compound, case, functional, remark, pristine-wall migration barrier for the same area of wall [eV]
cadmium substituting for aluminum at the 180-degree domain wall on (112̄0) in wurtzite AlN, "a-plane (armchair) inversion domain boundary, q = -1, one defect in every 107 Å² of boundary, no bowing during motion", HSE06 on r2SCAN+rVV10 geometries, not checked against measurements, 2.017